r²SCAN+rVV10 gives a metal-ferroelectric-metal stack of (001)-oriented P4mm KNbO3 and Au(001) electrodes at zero bias (NbO2-terminated bottom, KO-terminated top, 16 cation monolayers, fcc Au electrodes strained to match the film, abrupt single-domain supercell, polarization pointing toward the top electrode, plane 1 at the interface the polarization points away from) (remark: not checked against measurements) a mean Bader charge per cation in cation plane 1 of 2.76 e, a mean Bader charge per cation in cation plane 2 of 0.84 e, a mean Bader charge per cation in cation plane 3 of 2.84 e, a mean Bader charge per cation in cation plane 4 of 0.84 e, a mean Bader charge per cation in cation plane 5 of 2.84 e and a mean Bader charge per cation in cation plane 6 of 0.84 e. r²SCAN+rVV10 predicts that a shorted capacitor of polar (Pca21) ZrO2 (001) between Ti-ended TiN(111) electrodes (8 cation planes thick, rock-salt TiN strained to fit the film, abrupt single-domain model, polarization counted from cubic fluorite, with 1 O removed for each outermost cation at its top interface, polarized away from the top interface, planes counted from the interface that the polarization points away from) (remark: not checked against measurements) has a mean Bader charge per cation in cation plane 1 of 1.64 e, a mean Bader charge per cation in cation plane 2 of 2.67 e, a mean Bader charge per cation in cation plane 3 of 2.68 e, a mean Bader charge per cation in cation plane 4 of 2.68 e, a mean Bader charge per cation in cation plane 5 of 2.68 e and a mean Bader charge per cation in cation plane 6 of 2.68 e. r²SCAN+rVV10 predicts that a shorted capacitor of polar (Pca21) Hf0.5Zr0.5O2 (001) between Ti-ended TiN(111) electrodes (8 cation planes thick, ordered alloy, rock-salt TiN strained to fit the film, abrupt single-domain model, polarization counted from cubic fluorite, with V in place of all the outermost cations and 1/2 O added for each outermost cation at its top interface, polarized away from the top interface, planes counted from the interface that the polarization points away from) (remark: not checked against measurements; some inner layers became distorted) has a mean Bader charge per cation in cation plane 1 of 1.76 e, a mean Bader charge per cation in cation plane 2 of 2.68 e, a mean Bader charge per cation in cation plane 3 of 2.67 e, a mean Bader charge per cation in cation plane 4 of 2.67 e, a mean Bader charge per cation in cation plane 5 of 2.67 e and a mean Bader charge per cation in cation plane 6 of 2.65 e. r²SCAN+rVV10 gives (0001)-oriented wurtzite Al0.67Sc0.33N between short-circuited titanium-terminated TiN(111) electrodes (8 cation planes thick, ordered alloy with zigzag chains of the rarer cation, rock-salt TiN strained to fit the film, single domain, with Si in place of all the outermost cations at its top interface, polarized away from the top interface, planes counted from the interface that the polarization points away from) (remark: not checked against measurements; the electrode is strained by up to 5.6%; an interface reacted) a mean Bader charge per cation in cation plane 1 of 1.61 e, a mean Bader charge per cation in cation plane 2 of 2.20 e, a mean Bader charge per cation in cation plane 3 of 2.22 e, a mean Bader charge per cation in cation plane 4 of 2.23 e, a mean Bader charge per cation in cation plane 5 of 2.23 e and a mean Bader charge per cation in cation plane 6 of 2.22 e. r²SCAN+rVV10 predicts that (0001)-oriented wurtzite Zn0.67Mg0.33O between short-circuited nitrogen-terminated VN(111) electrodes (8-cation-plane alloy film, zigzag-chain minority-cation order, VN (rock salt) strained to match, abrupt contacts, single-domain state, planes indexed from the contact P points away from) (remark: not checked against measurements; an electrode reconstructed) has a mean Bader charge per cation in cation plane 1 of 1.41 e, a mean Bader charge per cation in cation plane 2 of 1.41 e, a mean Bader charge per cation in cation plane 3 of 1.41 e, a mean Bader charge per cation in cation plane 4 of 1.41 e, a mean Bader charge per cation in cation plane 5 of 1.41 e and a mean Bader charge per cation in cation plane 6 of 1.41 e. r²SCAN+rVV10 gives a short-circuited Ir(111)/Hf0.5Zr0.5O2(111)/Ir(111) capacitor with the film in the ferroelectric Pca2_1 phase (6 cation planes thick, ordered alloy, fcc Ir strained to fit the film, abrupt single-domain model, polarization counted from cubic fluorite, polarized from bottom to top, with one O vacancy just above cation plane 5 from the bottom (by its place in the cubic fluorite), on a site that is fourfold in the bulk, one per 45 Å², neutral cell, planes counted from the interface that the polarization points away from) (remark: not checked against measurements) a mean Bader charge per cation in cation plane 1 of 2.60 e, a mean Bader charge per cation in cation plane 2 of 2.67 e, a mean Bader charge per cation in cation plane 3 of 2.67 e, a mean Bader charge per cation in cation plane 4 of 2.67 e, a mean Bader charge per cation in cation plane 5 of 2.64 e and a mean Bader charge per cation in cation plane 6 of 2.45 e. r²SCAN+rVV10 gives a zero-bias MIM junction of FE Hf0.5Zr0.5O2(111) (Pca2_1) with Ru(0001) on both sides (6 cation planes thick, ordered alloy, hcp Ru strained to fit the film, abrupt single-domain model, polarization counted from cubic fluorite, with Sr in place of all the outermost cations and 1 O removed for each outermost cation at its top interface, polarized away from the top interface, polarity named as it started, planes counted from the interface that the polarization points away from) (remark: not checked against measurements; the film didn't stay uniform, so its phase and any polarization are only the starting ones) a mean Bader charge per cation in cation plane 1 of 1.50 e, a mean Bader charge per cation in cation plane 2 of 2.64 e, a mean Bader charge per cation in cation plane 3 of 2.67 e, a mean Bader charge per cation in cation plane 4 of 2.67 e, a mean Bader charge per cation in cation plane 5 of 2.67 e and a mean Bader charge per cation in cation plane 6 of 2.53 e. r²SCAN+rVV10 predicts that a zero-bias (short-circuit) capacitor with Ru(0001) contacts on both faces of a P42/nmc HfO2(100) layer (8 cation planes thick, clamped to the polar phase's lattice, pseudocubic indices, fourfold axis in the plane along the polar phase's long axis, hcp Ru strained to fit the film, abrupt single-domain model, planes counted from an interface, mean of both sides) (remark: not checked against measurements; the electrode is strained by up to 6.4%; the film's middle turned polar) has a mean Bader charge per cation in cation plane 1 of 2.46 e, a mean Bader charge per cation in cation plane 2 of 2.65 e, a mean Bader charge per cation in cation plane 3 of 2.66 e and a mean Bader charge per cation in cation plane 4 of 2.66 e. r²SCAN+rVV10 predicts that a parallel-plate capacitor of wurtzite-type Al0.67Sc0.33N(0001) with both Mo(110) plates grounded (8 cation planes thick, ordered alloy with zigzag chains of the rarer cation, bcc Mo strained to fit the film, abrupt single-domain model, polarized from bottom to top, with one N moved from the film's outermost layer into the electrode at the bottom interface, one per 83 Å², neutral cell, planes counted from the interface that the polarization points away from) (remark: not checked against measurements) has a mean Bader charge per cation in cation plane 1 of 2.07 e, a mean Bader charge per cation in cation plane 2 of 2.23 e, a mean Bader charge per cation in cation plane 3 of 2.23 e, a mean Bader charge per cation in cation plane 4 of 2.22 e, a mean Bader charge per cation in cation plane 5 of 2.23 e and a mean Bader charge per cation in cation plane 6 of 2.23 e. r²SCAN+rVV10 gives a zero-bias MIM junction of FE Hf0.5Zr0.5O2(001) (Pca2_1) with W(110) on both sides (8 cation planes thick, ordered alloy, bcc W strained to fit the film, abrupt single-domain model, polarization counted from cubic fluorite, with Mg in place of all the outermost cations and 1 O removed for each outermost cation at its top interface, polarized away from the top interface, planes counted from the interface that the polarization points away from) (remark: not checked against measurements; the film became distorted at an interface) a mean Bader charge per cation in cation plane 1 of 1.70 e, a mean Bader charge per cation in cation plane 2 of 2.65 e, a mean Bader charge per cation in cation plane 3 of 2.68 e, a mean Bader charge per cation in cation plane 4 of 2.68 e, a mean Bader charge per cation in cation plane 5 of 2.68 e and a mean Bader charge per cation in cation plane 6 of 2.68 e. r²SCAN+rVV10 predicts that the short-circuited TiN(111)/Pca2_1-HfO2(001)/TiN(111) heterostructure with each electrode terminated by its Ti plane (8 cation planes thick, rock-salt TiN strained to fit the film, abrupt single-domain model, polarization counted from cubic fluorite, polarized from bottom to top, with one O moved from the film's outermost layer into the electrode at the bottom interface, one per 79 Å², neutral cell, planes counted from the interface that the polarization points away from) (remark: not checked against measurements; an electrode reconstructed; the defect may be spread over several sites) has a mean Bader charge per cation in cation plane 1 of 2.20 e, a mean Bader charge per cation in cation plane 2 of 2.65 e, a mean Bader charge per cation in cation plane 3 of 2.66 e, a mean Bader charge per cation in cation plane 4 of 2.66 e, a mean Bader charge per cation in cation plane 5 of 2.66 e and a mean Bader charge per cation in cation plane 6 of 2.65 e. r²SCAN+rVV10 gives a zero-bias MIM junction of FE ZrO2(001) (Pca2_1) with W(110) on both sides (8 cation planes thick, bcc W strained to fit the film, abrupt single-domain model, polarization counted from cubic fluorite, with 1/2 O added and 1/2 H added for each outermost cation at its top interface, polarized toward the top interface, planes counted from the interface that the polarization points away from) (remark: not checked against measurements) a mean Bader charge per cation in cation plane 1 of 2.45 e, a mean Bader charge per cation in cation plane 2 of 2.68 e, a mean Bader charge per cation in cation plane 3 of 2.68 e, a mean Bader charge per cation in cation plane 4 of 2.68 e, a mean Bader charge per cation in cation plane 5 of 2.68 e and a mean Bader charge per cation in cation plane 6 of 2.68 e.